Computed values

* 4H-CSi (space group P6$_{3}$mc), $\mathrm{Ir_{i}}$ center, 4H polytype, charge 0, spin 1/2, about C1 symmetry, nucleus: C with 3 Si at 1.77 to 2.08 Å and 1 Ir at 1.93 Å, with the most spin: r2SCAN on HSE06 geometries net unpaired spin inside the atomic Voronoi polyhedron 0.359 electrons
* monoclinic HfO$_{2}$ (space group P2$_{1}$/c), $\mathrm{N_{i}}$–$\mathrm{Ti_{Hf}}$ complex, charge 0, spin 1/2, about C1 symmetry, nucleus: Hf with 7 O at 2.05 to 2.54 Å and 1 N at 2.45 Å, 2.45 Å from the atom with the most spin: r2SCAN on HSE06 geometries (remark: this charge is never the stable one) net unpaired spin inside the atomic Voronoi polyhedron 0.018 electrons